DFT results

According to DD-PBE0 on HSE06 geometries, S on O's site next to Sr on Hf's site in monoclinic HfO2 (space group P21/c) (charge +1, spin 1/2, on the O site with 3 Hf at a mean 2.08 Å, about C1 symmetry, nucleus: O with 3 Hf at 2.04 to 2.13 Å, 2.55 Å from the atom with the most spin) (remark: this charge is never the stable one) has an isotropic ¹⁷O hyperfine coupling a of -17.7 MHz, an axial ¹⁷O hyperfine coupling b (A∥ = a + 2b) of -9.17 MHz, a quadrupole coupling eQVzz/h of ¹⁷O of 0.97 MHz and a net spin on the atom (in its Voronoi cell) of 0.057 electrons. According to PBEsol on HSE06 geometries, the tantalum-strontium pair (Ta_Zr–Sr_Zr) in monoclinic ZrO2 (space group P21/c, #14) (charge -2, spin 1/2, about C1 symmetry, nucleus: O with 1 Zr at 1.99 Å, 1 Ta at 2.00 Å and 1 Sr at 2.44 Å, 2.0 Å from the atom with the most spin) has an isotropic ¹⁷O hyperfine coupling a of 5.08 MHz, an axial ¹⁷O hyperfine coupling b (A∥ = a + 2b) of -1.45 MHz and a net spin on the atom (in its Voronoi cell) of 0.030 electrons.